r2SCAN predicts that interstitial H in Ti3Fe9Al4 (space group P4/mmm) has a binding energy of one added H atom of -0.12 eV, a volume that one added H atom takes up of 2.9 Å³, a change of the cell's net moment with one H atom added of 0.17 μB and a net moment lost on adding one H atom of -0.17 μB.
r2SCAN gives hydrogen in an interstitial position in PdScLu (space group C2/m, no. 12) a binding energy of one added H atom of 0.87 eV, a volume that one added H atom takes up of 0.4 Å³ and a change of the cell's net moment with one H atom added of 0.00 μB.
r2SCAN predicts that hydrogen in an interstitial position in VTiZr2N4 (space group R-3m, no. 166) has a binding energy of one added H atom of -1.81 eV, a volume that one added H atom takes up of 3.7 Å³ and a change of the cell's net moment with one H atom added of 0.16 μB.
r2SCAN gives interstitial H in Cr4ZrN5 (space group C2/m) a binding energy of one added H atom of -2.22 eV, a volume that one added H atom takes up of 5.6 Å³ and a change of the cell's net moment with one H atom added of 0.19 μB.
r2SCAN gives hydrogen in an interstitial position in GaNi8Si15 (space group F-43m, no. 216) a binding energy of one added H atom of -1.70 eV, a volume that one added H atom takes up of 4.8 Å³ and a change of the cell's net moment with one H atom added of 0.00 μB.
r2SCAN gives interstitial H in TbGa3 (space group P63/mmc) (remark: 4f moments left out) a binding energy of one added H atom of -0.50 eV, a volume that one added H atom takes up of 1.8 Å³ and a change of the cell's net moment with one H atom added of 0.00 μB.
r2SCAN predicts that interstitial H in Ti7N8 (space group R3m) has a binding energy of one added H atom of 0.76 eV, a volume that one added H atom takes up of -0.2 Å³ and a change of the cell's net moment with one H atom added of 0.00 μB.
r2SCAN gives hydrogen in an interstitial position in BeCo2Ti (space group Fm-3m, no. 225) a binding energy of one added H atom of -0.31 eV, a volume that one added H atom takes up of 4.2 Å³ and a change of the cell's net moment with one H atom added of 0.26 μB.
r2SCAN gives hydrogen in an interstitial position in Pd15LaCa4 (space group P4/mmm, no. 123) a binding energy of one added H atom of 0.56 eV, a volume that one added H atom takes up of 2.8 Å³ and a change of the cell's net moment with one H atom added of 0.00 μB.
r2SCAN predicts that hydrogen in an interstitial position in Ga2Au2Pr (space group P4/nmm, no. 129) (remark: 4f moments left out) has a binding energy of one added H atom of -0.25 eV, a volume that one added H atom takes up of 2.5 Å³ and a change of the cell's net moment with one H atom added of 0.00 μB.
BEEF-vdW gives hydrogen in an interstitial position in PdTiLi (space group P4/nmm, no. 129) a binding energy of one added H atom of 0.44 eV, a volume that one added H atom takes up of 1.2 Å³ and a change of the cell's net moment with one H atom added of 0.00 μB.
r²SCAN+rVV10 gives hydrogen in an interstitial position in YPb6Te7 (space group R-3, no. 148) (remark: in a cell of 14 atoms) a binding energy of one added H atom of -0.17 eV and a volume that one added H atom takes up of 5.1 Å³.
r2SCAN gives hydrogen in an interstitial position in 6H-gallium(III) arsenide a binding energy of one added H atom of -1.92 eV, a volume that one added H atom takes up of 5.6 Å³ and a change of the cell's net moment with one H atom added of 0.00 μB.
r2SCAN gives interstitial H in Mn3Fe2Ge2Si (space group Cmcm) a binding energy of one added H atom of -0.11 eV, a volume that one added H atom takes up of -2.3 Å³, a change of the cell's net moment with one H atom added of -1.2 μB and a net moment lost on adding one H atom of 1.20 μB.
r2SCAN predicts that hydrogen in an interstitial position in Sn5Fe9 (space group P-6m2, no. 187) (remark: in a cell of 14 atoms) has a binding energy of one added H atom of -0.03 eV and a volume that one added H atom takes up of 2.0 Å³.
r2SCAN gives hydrogen in an interstitial position in ZnRuNi6 (space group P4/mmm, no. 123) a binding energy of one added H atom of -0.08 eV, a volume that one added H atom takes up of 1.9 Å³, a change of the cell's net moment with one H atom added of -0.34 μB and a net moment lost on adding one H atom of 0.34 μB.
r2SCAN predicts that hydrogen in an interstitial position in Be12Cu3Pt2Ge (space group Imm2, no. 44) has a binding energy of one added H atom of -1.32 eV, a volume that one added H atom takes up of 4.2 Å³ and a change of the cell's net moment with one H atom added of 0.00 μB.
r2SCAN predicts that interstitial H in Ca6Cu16Al7 (space group Fm-3m) has a binding energy of one added H atom of 1.23 eV, a volume that one added H atom takes up of -6.4 Å³ and a change of the cell's net moment with one H atom added of 0.00 μB.
r2SCAN gives hydrogen in an interstitial position in NbTi4N5 (space group I4/m, no. 87) (remark: in a cell of 20 atoms) a binding energy of one added H atom of -2.31 eV and a volume that one added H atom takes up of 4.3 Å³.
r2SCAN predicts that hydrogen in an interstitial position in InNi4Sc (space group F-43m, no. 216) has a binding energy of one added H atom of -0.05 eV, a volume that one added H atom takes up of 3.7 Å³ and a change of the cell's net moment with one H atom added of 0.00 μB.
r2SCAN gives hydrogen in an interstitial position in Al4MgB2O10 (space group P21/c, no. 14) a binding energy of one added H atom of -3.71 eV, a volume that one added H atom takes up of 3.1 Å³ and a change of the cell's net moment with one H atom added of 1 μB.
r2SCAN gives hydrogen in an interstitial position in Hg2Pd9Ca (space group I4/mmm, no. 139) a binding energy of one added H atom of 0.30 eV, a volume that one added H atom takes up of 4.0 Å³ and a change of the cell's net moment with one H atom added of 0.00 μB.
r2SCAN predicts that interstitial H in Li11Ti24N36 (space group Cmmm) has a binding energy of one added H atom of 1.44 eV, a volume that one added H atom takes up of 2.2 Å³ and a change of the cell's net moment with one H atom added of 0.00 μB.
r2SCAN predicts that hydrogen in an interstitial position in Ir3Os12La4As49 (space group R3, no. 146) (remark: may include the filling of a band) has a binding energy of one added H atom of -1.15 eV.